LAK on r2SCAN geometries predicts that an O atom (bonded to 1 In and 2 Ga; 2.74 Å from the defect) at an O vacancy holding one H (charge +1; as H on metal; the missing O was bonded to 1 In, 1 Ga and 2 Zn; nearest metals Ga at 1.8 Å, Zn at 2.2 Å, In at 2.5 Å, Zn at 2.9 Å and Ga at 3.2 Å) in amorphous In-Ga-Zn oxide (In:Ga:Zn = 1:1:2) (remark: such values missed their lab check; a learned potential made the glass) has an oxygen-17 quadrupolar coupling C_Q of 5.35 MHz.
DFT-r2SCAN gives an O atom (bonded to 1 In, 2 Ga and 1 Zn; 3.78 Å from the defect) at interstitial H (charge +1; as a hydroxyl; nearest metals Ga at 2.3 Å, Ga at 2.4 Å, Zn at 2.5 Å, Zn at 2.6 Å and Ga at 3.1 Å) in In-Ga-Zn oxide (amorphous, 1:4:1 metal atomic ratio) (remark: such values missed their lab check; a learned potential made the glass) an oxygen-17 quadrupolar coupling C_Q of -4.45 MHz and an EFG asymmetry parameter η of 0.46.
r2SCAN with semicore states gives an O atom (bonded to 1 In and 3 Zn at 1.99 to 2.12 Å) in amorphous In-Zn oxide (In:Zn = 1:5) (defect-free, quenched sample 3) (remark: such values missed their lab check; a learned potential made the glass) an oxygen-17 quadrupolar coupling C_Q of 2.26 MHz.
LAK on r2SCAN geometries gives an O atom (bonded to 4 Zn; 3.41 Å from the defect) at interstitial H (charge +1; as a hydroxyl; nearest metals Zn at 2.3 Å, Zn at 2.3 Å, Zn at 2.6 Å, Zn at 2.9 Å and In at 3.0 Å) in a-InZnO (In:Zn = 1:1) (remark: such values missed their lab check; a learned potential made the glass) an oxygen-17 quadrupolar coupling C_Q of 1.83 MHz.
HSE06 on r2SCAN geometries predicts that an O atom (bonded to 2 Ga and 1 Zn; to 1 Ga and 2 Zn without the defect; 1.91 Å from the defect) at an O vacancy (charge +2; the missing O was bonded to 3 Ga; nearest metals Ga at 1.8 Å, Ga at 2.2 Å, Ga at 2.5 Å, Zn at 2.9 Å and Zn at 3.8 Å) in a-GaZnO (Ga:Zn = 1:1) (remark: such values missed their lab check; a learned potential made the glass; includes a lasting rearrangement of the glass) has an oxygen-17 quadrupolar coupling C_Q of 4.82 MHz.
LAK on r2SCAN geometries predicts that an O atom (bonded to 2 In, 1 Ga and 1 Zn; 3.09 Å from the defect) at interstitial H (charge +1; as a hydroxyl; nearest metals Zn at 2.3 Å, Zn at 2.4 Å, Ga at 2.4 Å, Ga at 2.5 Å and In at 3.0 Å) in In-Ga-Zn oxide (amorphous, 2:3:1 metal atomic ratio) (remark: such values missed their lab check; a learned potential made the glass) has an oxygen-17 quadrupolar coupling C_Q of 2.12 MHz.
LAK on r2SCAN geometries predicts that an O atom (bonded to 3 Ga; 2.51 Å from the defect) at an O vacancy (charge 0; the missing O was bonded to 3 Ga; nearest metals Ga at 1.4 Å, Ga at 1.7 Å, Ga at 2.8 Å, Ga at 3.1 Å and Ga at 3.3 Å) in a-InGaO (In:Ga = 1:5) (remark: such values missed their lab check; a learned potential made the glass; includes a lasting rearrangement of the glass) has an oxygen-17 quadrupolar coupling C_Q of 6.22 MHz.
LAK on r2SCAN geometries gives an O atom (bonded to 4 In at 2.06 to 2.23 Å) in In-Ga-Zn oxide (amorphous, 4:1:1 metal atomic ratio) (defect-free, quenched sample 6) (remark: such values missed their lab check; a learned potential made the glass) an oxygen-17 quadrupolar coupling C_Q of 2.13 MHz.